First-principles data

At the HSE06 on r²SCAN+rVV10 geometries level, polar orthorhombic (Pca21) Hf<sub>0.5</sub>Zr<sub>0.5</sub>O<sub>2</sub> with N on 3.12% of the anion sites and compensating vacancies on 1.56% of the O sites (Hf<sub>16</sub>Zr<sub>16</sub>O<sub>61</sub>N<sub>2</sub> SQS (one configuration), (111) film strained biaxially by 0%, collective polarization reversal, anions crossing the cation planes, Pbcm-mediated) (remark: not checked against measurements) shows a polarization switching barrier of 194.5 meV per formula unit. At the r²SCAN level, vacancy-mediated beryllium diffusion in purple plague [Fm-3m, No. 225] (Al-site species + V_Al pair, chemical-potential range cut off by elemental precipitation or spontaneous vacancies, stability against other compounds not imposed) (remark: this method missed its lab check; diffusion in real samples may be far faster) shows an activation energy for diffusion including vacancy formation in the gold-rich limit of 2.28 eV and an activation energy for diffusion including vacancy formation in the aluminum-rich limit of 3.01 eV. According to HSE06 on r²SCAN geometries, an O atom (bonded to 1 In, 1 Ga and 1 Zn; to 1 In, 2 Ga and 1 Zn without the defect; 3.88 Å from the defect) at interstitial H (charge -1; as H on metal; nearest metals In at 1.9 Å, In at 2.1 Å, Ga at 2.8 Å, In at 3.0 Å and Ga at 3.0 Å) in amorphous 1:4:1 indium-gallium-zinc oxide (remark: such values missed their lab check; a learned potential made the glass; usually not the lowest form at this charge; the sign means little, as η is near 1) has a ¹⁷O quadrupole coupling constant (C_Q) of -4.87 MHz. According to G0W0@ωB97X-D3(BJ)//ωB97X-D3(BJ), gaseous SiH2(NsBu2) (name: (di-sec-butylamido)dihydridosilicon) (remark: not checked against measurements) has an ionization energy of occupied level 7, counted from the highest, degenerate levels grouped of 11.9 eV, an ionization energy of occupied level 8, counted from the highest, degenerate levels grouped of 12.1 eV, an ionization energy of occupied level 9, counted from the highest, degenerate levels grouped of 12.3 eV, an ionization energy of occupied level 10, counted from the highest, degenerate levels grouped of 12.3 eV, an ionization energy of occupied level 11, counted from the highest, degenerate levels grouped of 12.6 eV and an ionization energy of occupied level 12, counted from the highest, degenerate levels grouped of 12.9 eV. According to PBE0-D3(BJ)/SMD//B3LYP-D4, the aqueous cleavage of the Si-O bond of Si(CF3)(OH)2-OSiH3 (a cluster model of a low-k film or a silane's monolayer) by HF2⁻ (3 further explicit waters, etchant at 1 mol/L, associative path) (remark: this method missed its lab check; in ωB97M-V/SMD it lies below a neighboring minimum, so is no barrier from that side; the vibrations don't confirm a saddle) has a Gibbs free energy change from the isolated reactants to the second transition state (hydrogen transfer) at 25 °C of 14.9 kJ/mol. According to harmonic transition-state theory on r²SCAN+rVV10//rev-vdW-DF2, the reaction Zr(CH3CH(CH2)CH3)F3* → ZrF3* + CH3CH(CH2)CH3* on Al-terminated D023-ZrAl3(110) (remark: the same calculation in rev-vdW-DF2 missed its lab check on barriers) has a log10 of the forward rate constant in s⁻¹ at 200 °C of -0.6, a log10 of the forward rate constant in s⁻¹ at 300 °C of 1.8, a log10 of the forward rate constant in s⁻¹ at 400 °C of 3.5 and a log10 of the reverse rate constant in s⁻¹ at 300 °C, per site at unit coverages of 6.0. According to r²SCAN, Si on Ga's site with added H near the interface of pseudomorphic Al0.25Ga0.75N on GaN(0001) (4.2 Å into the Al0.25Ga0.75N from interface 1, the Ga face, (0001), of GaN against Al0.25Ga0.75N) (remark: one site in one model; shallow levels aren't counted; the passivant doesn't stay bonded at the defect; its depth differs with its charge) has a q(E<sub>F</sub> = E<sub>VBM</sub>), GaN of 2 e and a thermodynamically stable charge state at E<sub>F</sub> = E<sub>CBM</sub> in GaN of 0.00 e. At the r²SCAN+rVV10 level, one CH4 molecule in As<sub>2</sub>Se<sub>3</sub> glass (at rest in the lowest-energy site of one cell, centered 2.57 Å from the nearest atom of the pristine glass, shortest contact H–Se 2.80 Å) (remark: a learned potential made the glass) shows a 7th highest harmonic frequency of the guest (host atoms fixed) of 1300 cm^-1, a 8th highest harmonic frequency of the guest (host atoms fixed) of 1300 cm^-1, a 9th highest harmonic frequency of the guest (host atoms fixed) of 1290 cm^-1, a 10th highest harmonic frequency of the guest (host atoms fixed) of 270 cm^-1, a 11th highest harmonic frequency of the guest (host atoms fixed) of 270 cm^-1 and a 12th highest harmonic frequency of the guest (host atoms fixed) of 180 cm^-1. At the HSE06 level, the tin–vacancy complex (Sn<sub>Zn</sub>–V<sub>Zn</sub>) in wurtzite zinc oxide [P6<sub>3</sub>mc, No. 186] (charge-state-specific ground-state geometry) (remark: energies and stresses disagree on it; not checked against measurements) shows a relaxation volume in charge state 0 of 7.8 Å^3. At the ωB97X-D3(BJ) level, the complex of the products Ta(N(CH<sub>3</sub>)<sub>2</sub>)Br<sub>4</sub> and Al(N(CH<sub>3</sub>)<sub>2</sub>)2Br formed in the gas-phase ligand exchange of TaBr<sub>5</sub> with Al(N(CH<sub>3</sub>)<sub>2</sub>)3 (in the singlet electronic state) shows a r_Ta–Br (bond cleaved in the reaction) of 4.60 Å, a Mayer bond order for the tantalum–bromine bond that undergoes cleavage in the reaction of 0.00, a r_Al–N (bond cleaved in the reaction) of 1.95 Å, a Mayer bond order for the aluminum–nitrogen bond that undergoes cleavage in the reaction of 0.62, a r(Ta–N) for the bond made in the reaction of 2.23 Å and a Ta-N MBO (bond formed on reaction) of 0.67. According to ωB97X-D3(BJ), the gas-phase insertion reaction of SiF<sub>2</sub> with IrH(CO)<sub>4</sub> giving Ir(SiHF<sub>2</sub>)(CO)<sub>4</sub> has an entropy of reaction at 298 K and 1 bar of -164.9 J/(mol K) and a ZPE correction to ΔH<sub>rxn</sub> of 7.8 kJ/mol. At the r²SCAN level, a cerium-for-hafnium substitution (Ce<sub>Hf</sub>) in HZO [P-1, No. 2] (chemically ordered alloy) shows an unpaired electron count at charge 0 of 0.0, an unpaired electron count at charge -1 of 1 and a local magnetic moment on the Ce atom in charge state -1, within its PAW sphere of 0.91 μ_B. At the rev-vdW-DF2 level, Ni–N bond cleavage in adsorbed NiN, leaving Ni* and N*, on NiAl(100) with Al termination shows a breaking Ni-N bond distance at the TS of 2.02 Å, a magnitude of the imaginary vibrational wavenumber at the saddle point, slab kept rigid of 129 cm^-1, a net atomic Bader charges summed over the adsorbate in the transition state of -3.00 e and a ZPVE correction to the forward barrier height of -0.03 eV. At the ωB97X-D3(BJ) level, an intermediate in the gas-phase ligand metathesis RuOF<sub>4</sub> + Al(CH<sub>3</sub>)<sub>2</sub>Cl → RuOClF<sub>3</sub> + Al(CH<sub>3</sub>)<sub>2</sub>F (singlet spin state, old bonds retained alongside the new) shows a ΔS(298 K, 1 bar) relative to separated reactants of -173.7 J/(mol K) and a net Hirshfeld charge on the first reactant moiety of -0.07 e. At the B3LYP-D4/C-PCM level, the intermediate in the aqueous cleavage of the Si-O bond of Si(OSiH3)(OH)F-OSiH3 (a cluster model of SiO2) by HO2⁻ (keeping its O-O bond) (3 further explicit waters, etchant at 1 mol/L, associative path; at this point: adduct) shows a Si–O(leaving group) distance of 1.669 Å. At the r²SCAN level, migration of the helium interstitial in tantalum [P4<sub>2</sub>/mnm, No. 136] (at the highest-energy transition state for diffusion along [001], He coordinated by 5 Ta) (remark: rough, from a coarse k-mesh) shows an Ω<sub>rel</sub> of 5.5 Å^3.